DFT results

## Sc4SeS3 (space group P6_3/mmc)
DFT-r2SCAN results
Sc 3d projected DOS at the Fermi level (states/eV per Sc atom): 0.74
Se 4p projected DOS at the Fermi level (states/eV per Se atom): 0.042
S 3p projected DOS at the Fermi level (states/eV per S atom): 0.043